Calculated properties

At the r2SCAN level, arsenic replacing oxygen (site 5 of 6) in NbTaO$_5$ (P2/m) (10% As) (remark: doubtful) shows a total spin moment per cell of 0.143 μ_B and a max. atomic spin moment m$_s$ of 0.058 μ_B.